Simulation summary

| formula | case | functional | remark | result |
|---|---|---|---|---|
| InF₃ (011̄2) surface | reaction In* + 3 F* + 2 CF3COOH(g) → In vacancy + InF(CF3COO)2(g) + 2 HF(g) at a top In atom (originally bonded to 6 F), 1.17 nm² surface cell | HSE06-D3(BJ)//r2SCAN+rVV10 | r2SCAN+rVV10 missed its lab check on which materials etch | overall reaction energy, normalized per atom removed 3.95 eV |
| amorphous Ga-Zn oxide (Ga:Zn = 2:1) | Ga atom (bonded to 4 O; 3.00 Å from the defect) at an O vacancy holding two H (charge 0; as two H on metals; the missing O was bonded to 2 Ga and 1 Zn; nearest metals Ga at 1.7 Å, Zn at 1.8 Å, Ga at 2.1 Å, Ga at 3.0 Å and Ga at 3.3 Å) | r2SCAN meta-GGA | not checked against measurements; a learned potential made the glass; with the core hole its sign may differ | initial-state Ga 1s core-level binding energy shift relative to the Ga average in the defect-free film -0.36 eV; initial-state Ga 1s core-level shift (CLS) from the same atom's binding energy in the pristine structure -0.07 eV |